orthorhombic Cu2GeS2Se in Imm2, orthorhombic, tin-for-germanium substitution (Sn_Ge), 1 in 5; WC; D(E) averaged from about 0.4 eV below to about 0.4 eV above EF: 0.093 states/eV per atom
Ag3SiTe4 in I-42m, (100) surface, 12.3 Å film; HSE06; ionisation energy: 4.99 eV
tetragonal Al4Nb2La in I4/mmm, tetragonal, (100) surface, 14.0 Å film; PBEsol; D(E) averaged from about 0.2 eV below to about 0.2 eV above EF: 0.714 states/eV per atom
hexagonal Mn3Ta2Si in P63/mmc, hexagonal, (10-10) surface, 4.2 Å film; HSE06 (remark: doubtful); work function Φ: 4.38 eV
trigonal In2RuY6 in P31m, trigonal, tin-for-indium substitution (Sn_In), 1 in 6; HSE06 (remark: doubtful: the cells may differ in a second way, such as a distortion that only some of them made, so their differences needn't come from the stated change); ΔE_sub: -1.09 eV
monoclinic Bi3SbTe6 in P21/m, monoclinic; PBEsol; elastic Debye temperature θD: 113.0 K
triclinic Bi3Zn2Ca2 in P-1, triclinic, neutral missing bismuth atom (v_Bi) (next to 3 Ca and 4 Zn), 28-atom cell; r2SCAN+rVV10; D(E) averaged from about 0.4 eV below to about 0.4 eV above EF: 0.247 states/eV per atom
trigonal Nb3S4 in P-3m1, trigonal; BEEF-vdW; D(E) averaged from about 0.4 eV below to about 0.4 eV above EF: 0.323 states/eV per atom
wurtzite indium monophosphide in P63mc, hexagonal, nickel-for-indium substitution (Ni_In), 1 in 18; WC (remark: doubtful: it includes the strain energy of another functional's geometry); ΔE_sub: 1.52 eV
orthorhombic selenium monosulfide in P212121, orthorhombic, nitrogen-for-sulfur substitution (N_S) (site 2 of 2), 1 in 16; r2SCAN+D3(BJ); ΔE_sub: 2.50 eV
NdTe2 in P4/nmm; rMS-RPBEl; net magnetic moment μ: 1.07 Bohr magnetons per atom
monoclinic NbTa3C5 in Cm, monoclinic; mBEEF; D(E) averaged from about 0.4 eV below to about 0.4 eV above EF: 0.347 states/eV per atom
monoclinic Mn2TaS6 in C2/m, monoclinic, two-dimensional crystal, 2 layers; v2-sregTM; theoretical energy gap: 0.00 eV
monoclinic CuNiLa2Ge4 in C2, monoclinic, gallium-for-germanium substitution (Ga_Ge) (site 2 of 4), 1 in 16; r2SCAN+rVV10+SOC; D(E) averaged from about 0.4 eV below to about 0.4 eV above EF: 0.350 states/eV per atom
trigonal Mn2CdBr6 in P-31m, trigonal; rVV10; second-order elastic constant C44: 6.36 GPa; largest single-site spin moment (m_max): 4.522 μ_B; polycrystalline Poisson's ratio ν (Hill average): 0.306
trigonal GaIn3PAs3 in P3m1, trigonal; PET-OMAD-S (machine-learned potential); enthalpy of formation: -0.21 eV atom⁻¹
monoclinic Zn4Ca3SrO8 in Pm, monoclinic; PBEsol; V/N: 12.2 Å3/atom
tetragonal CrLaCl5F in I4mm, tetragonal; r2SCAN+rVV10; largest single-site spin moment (m_max): 2.551 μ_B
beta-TaNO in P21/c, (100) surface, 4.9 Å film; WC; ionisation energy: 6.46 eV
body-centered cubic elemental sodium; r2SCAN; D(E) averaged from about 0.4 eV below to about 0.4 eV above EF: 0.471 states/eV per atom
tetragonal Zn2Cd3Mg3Se8 in P-4, tetragonal, neutral missing cadmium atom (v_Cd) (site 2 of 2), 32-atom cell, from the pure elements; HSE06 (remark: doubtful: it includes the strain energy of another functional's geometry); defect formation energy: 4.23 eV
monoclinic In2Au3CuIr2Sc8 in Pm, monoclinic; HISS+SOC; D(E) averaged from about 0.4 eV below to about 0.4 eV above EF: 0.429 states/eV per atom
Ti2MoGe6 in C222, Ta substituting for Ti, 1 in 8; r2SCAN; lattice constant a: 4.894 Å; lattice parameter b: 8.499 Å; unit cell dimension c: 6.708 Å; average distance from the dopant site to its 10 nearest neighbors: 2.777 Å; relative change in mean atomic volume: 0.175 %
trigonal PdRh2Mg6 in P-3m1, trigonal, (10-10) surface, 7.8 Å film; PBEsol; work function Φ: 3.84 eV
trigonal Bi2Hf4SbP in P-3m1, trigonal; r2SCAN; enthalpy of formation: -0.61 eV atom⁻¹
CsRbC2 in Pnma; r2SCAN+D3(BJ)-ATM; theoretical width of the largest electronic gap close to EF: 3.815 eV; theoretical HOMO-LUMO gap: 3.815 eV
tetragonal Ni8Ta in I4/mmm, tetragonal, cobalt-for-nickel substitution (Co_Ni) (next to 11 Ni and 1 Ta), 1 in 24; r2SCAN; lattice constant a: 7.531 Å; unit cell dimension c: 3.545 Å; average distance from the dopant site to its 12 nearest neighbors: 2.496 Å; relative change in mean atomic volume: 0.158 %
Co5Ga4Al in P4/mmm; HSE06 (remark: doubtful: it includes the strain energy of another functional's geometry); enthalpy of formation: -0.14 eV atom⁻¹
La2CoSi2 in C2/m; PBEsol; D(E) averaged from about 0.4 eV below to about 0.4 eV above EF: 0.848 states/eV per atom
tetragonal ScCaSe2 in P4/mmm, tetragonal, hafnium-for-calcium substitution (Hf_Ca), 1 in 8; HSE06 (remark: doubtful: it includes the strain energy of another functional's geometry); ΔE_sub: 2.12 eV
tetragonal CdPd in P4/mmm, tetragonal, neutral cadmium-on-palladium antisite defect (Cd_Pd), 32-atom cell, Pd-rich; PET-MAD-S 1.6 (machine-learned potential); defect formation energy: 1.99 eV
rhombohedral Rh3Mg2Ge2 in R-3m, rhombohedral, (10-11) surface, 10.9 Å film; HSE06 (remark: doubtful: it includes the strain energy of another functional's geometry); surface formation energy: 1.68 J/m^2